DFT results

A La$_\text{Zr}$-Nb$_\text{Zr}$ pair in monoclinic zirconium(IV) oxide in No. 14 (q = -1, S = 1/2, approximately C1 symmetry) was studied in r2SCAN on HSE06 geometries, where its integrated spin density summed over all La sites equals 0.00 electrons, its integrated spin density summed over all Nb sites equals 0.71 electrons, its integrated spin density summed over all O sites equals 0.20 electrons and its integrated spin density summed over all Zr sites equals 0.08 electrons.
Within HSE06 hybrid DFT, Si on La's site next to interstitial O in hexagonal La2O3 in P-3m1 (charge 0, spin 1/2, about C1 symmetry) (remark: this charge is never the stable one) is found to have an integrated spin density summed over all La sites of 0.00 electrons, an integrated spin density summed over all O sites of 1.00 electrons and an integrated spin density summed over all Si sites of 0.00 electrons.
Within HSE06 hybrid DFT, a La$_\text{Zr}$-La$_\text{Zr}$ pair in zircon-type ZrSiO$_{4}$ (spin-1/2 center with charge -1, near-Cs symmetry) is found to have an integrated spin density summed over all La sites of 0.02 electrons, an integrated spin density summed over all O sites of 1.02 electrons, an integrated spin density summed over all Si sites of -0.02 electrons and an integrated spin density summed over all Zr sites of -0.01 electrons.